Calculated properties

Calculations on Zr4InBi in Cmmm with MACE-MPA-0 (machine-learned potential) yield a formation energy of -0.25 eV per atom.
With PET-OMat-S (machine-learned potential), we obtain for Os4CuV5 in #123 an elastic constant C44 of 124.6 GPa, a Poisson's ratio (Hill average) of 0.329, a longitudinal speed of sound in a polycrystal of 5.276 km/s, a transverse speed of sound in a polycrystal of 2.666 km/s and an elastic Debye temperature of 372.6 K.
With r2SCAN meta-GGA, we obtain for Ga3Mn2 in #83 (opposite spins on successive (001) layers) a magnetic moment of 0.00 μB per atom.
Calculations on AgRu in P4/mmm (on the lattice of AgCu) with DFT (PBEsol) yield a reflectance at 589 nm of 76.25 %, a refractive index at 589 nm of 2.128, an extinction coefficient at 589 nm of 5.104, a refractive index at 193 nm of 0.986 and an extinction coefficient at 193 nm of 1.841.
Calculations on RuAu3Al4 in P4/mmm with MACE-MPA-0 (machine-learned potential) yield a lowest optical phonon at the zone centre (negative if imaginary) of -27.62 cm⁻¹.
Calculations on PdTa in #129 with OFR2 yield a volume of 16.2 Å³ per atom.
With HSE06+BSE, we obtain for LiH3O2 in #12 (+1.5% biaxial strain in (001), no Poisson relaxation) a binding energy of the lowest direct exciton of 1.321 eV, an energy of the lowest bright exciton of 5.613 eV and a refractive index at 589 nm with excitons of 1.572. Experimentally, unstrained LiH3O2 (monoclinic, C2/m) has a refractive index of 1.46 (at 589 nm, least principal value, 298 K).
With PET-OMat-S+D3(BJ) (machine-learned potential), we obtain for Bi3InS2Te4 in R3m a formation energy of -0.32 eV per atom.
With TPSS, we obtain for MoTi2Si2 in #127 (at the lattice parameters of V2MoSi2) a density of states within about 0.2 eV of the Fermi level of 0.434 states/eV per atom.
With HSE06 hybrid DFT, we obtain for In2Co in #36 (pressure: 7.5 GPa) (remark: doubtful: it includes the strain energy of another functional's geometry) an enthalpy relative to the Fddd structure of 101.6 meV/atom.
Calculations on C5H11NO2 in #14 with r2SCAN+D3(BJ)-ATM yield an electron effective mass of 1.53 electron masses.
With HSE06 hybrid DFT, we obtain for dititanium monoxide (Ti2O) in #136 (at the lattice parameters of Zr2O) a density of states within about 0.2 eV of the Fermi level of 0.599 states/eV per atom.
With DFT (PBEsol), we obtain for AuPd3Ta4 in #6 (+0.5% (100) biaxial strain) a density of states within about 0.2 eV of the Fermi level of 0.677 states/eV per atom.
Calculations on RuSc2Mg in #123 with vdW-DF3-opt2 yield a formation energy of -0.40 eV per atom.
With DFT (PBEsol), we obtain for Cd2K2STeSe in #8 a lattice constant a of 14.45 Å, a lattice constant b of 4.410 Å, a lattice constant c of 8.065 Å, a density of 4.158 g/cm³, a mean distance to the nearest neighbour of 2.738 Å and a β of the conventional cell of 122.7 °.
Calculations on CuCaO2 in #11 (pressure: 6 GPa) with OFR2 yield a calculated band gap of 0.00 eV. Experiment gives CuCaO2 (P4/mmm) at ambient pressure a band gap of 1.5 eV.
Calculations on InScO3 in #31 with MACE-MPA-0+D3(BJ) (machine-learned potential) yield a volume of 11.3 Å³ per atom.
Calculations on IrHgF6 in #148 with optB86b-vdW yield a calculated band gap of 0.00 eV.
Calculations on FeBa4 in #221 with r2SCAN meta-GGA yield a density of states within about 0.2 eV of the Fermi level of 0.725 states/eV per atom, a spin polarisation near the Fermi level of -53.45 %, a shear modulus (Hill average) of 7.20 GPa, a Young's modulus (Hill average) of 17.92 GPa, an elastic constant C11 of 20.92 GPa and an elastic constant C12 of 7.04 GPa.
Calculations on Ga2Mg2O5 in #194 (at the lattice parameters of Mg2In2O5) with TASK (remark: doubtful) yield a hole mass (harmonic mean over directions) of 5.269 m_e.
Calculations on C8H12N4 in #2 with PET-OMAD-S+D3(BJ) (machine-learned potential) yield a lowest optical phonon at the zone centre (negative if imaginary) of 42.98 cm⁻¹.
With r2SCAN meta-GGA, we obtain for TaTlCsCl6 in #156 (+3% (0001) biaxial strain) a strain normal to the (0001) plane of -1.281 %.
With HSE06 hybrid DFT, we obtain for ZrBaPI in #160 a mean Fermi velocity of 2.079 10⁵ m/s.
With EAM (force field), we obtain for Au7Co in #139 (remark: doubtful) a volume of 16.2 Å³ per atom.